Simulation summary

formula, system, functional, remark, electron barrier (interface that the polarization points away from) [eV], electron barrier (interface that the polarization points toward) [eV], hole barrier (interface that the polarization points away from) [eV], hole barrier (interface that the polarization points toward) [eV]
a shorted capacitor of polar (Pca21) HfO2 (001) between Ta-ended TaC(111) electrodes, "8 cation planes thick, rock-salt TaC strained to fit the film, abrupt single-domain model, polarization counted from cubic fluorite", LDA on r2SCAN+rVV10 geometries, the same calculation in HSE06 missed its lab check, 1.10, 1.67, 3.24, 2.67
shorted capacitor of wurtzite Al0.67Sc0.33N (0001) on Ti-ended TiN(111) and under Al(111), "8 cation planes thick, ordered alloy with zigzag chains of the rarer cation, rock-salt TiN and fcc Al strained to fit the film, abrupt single-domain model, polarized away from the top interface", PBEsol on r2SCAN+rVV10 geometries, the same calculation in HSE06 missed its lab check; the bottom electrode is strained by up to 5.6%; an electrode reconstructed, 0.89, 1.53, 2.07, 1.44
wurtzite-phase GaN (0001) layer between two grounded Mo-terminated MoN (0001) contacts, "8 cation planes thick, NiAs-type MoN strained to fit the film, single domain", HSE06 band edges on the r2SCAN+rVV10 line-up, "this method missed its lab check; an interface reacted; carriers spilled into the film in r2SCAN+rVV10, so barriers and fields reflect a pinned band edge, not the interface; in GaN, electron barriers came out too high and hole barriers too low", 0.20, 0.79, 3.03, 2.44
a shorted capacitor of tetragonal (P4mm) BaTiO3 (001) between RuO2-ended SrRuO3(001) electrodes, "9 cation planes thick, ending in BaO, cubic perovskite SrRuO3 strained to fit the film, abrupt single-domain model, polarity named as it started", RPBE on r2SCAN+rVV10 geometries, the same calculation in HSE06 missed its lab check; the film is so thin that its interfaces distort its middle; the film lost most of its polarization as it relaxed, 0.53, 0.46, 1.34, 1.40